1. Pt5Si4 in P21/m, monoclinic: DFT-LDA shear modulus 69 GPa, modulus of elasticity 187 GPa
2. Sc3O in P-3m1, trigonal: DFT (r2SCAN) shear modulus 37 GPa, modulus of elasticity 96 GPa